Calculated properties

Calculations on LuRbO$_2$ (space group R$\bar{3}$m, no. 166) (element: Lu) with PET-MAD, harmonic, on a structure that the potential relaxed and DFT didn't yield a single-axis rms vibrational amplitude of lutetium at 298 K with a machine learning interatomic potential of 0.066 Å.